HSE06 run on (112̄0)-oriented rhombohedral ordered In₀.₅Ga₀.₅P₀.₅As₀.₅ surface [R3m, rhombohedral], 8.1 Å slab finished: E_vac − E_CBM = 3.63 eV
PBE run on monoclinic ordered Si₀.₅Ge₀.₅O₂ [P2₁, monoclinic] finished: theoretical lowest direct band-gap energy E_dir = 4.144 eV
MACE-MPA-0 (machine-learned potential) run on (112̄0)-oriented trigonal MgZn₂O₃ surface [P3m1, trigonal], 6.5 Å slab finished: surface energy per unit area = 1.07 J m⁻²
r2SCAN run on RhPt2 [P-3m1], under +1.5% of biaxial strain in the (0001) plane ({111} on the underlying cubic axes) finished: DOS within ~0.4 eV of EF = 1.567 states/eV per atom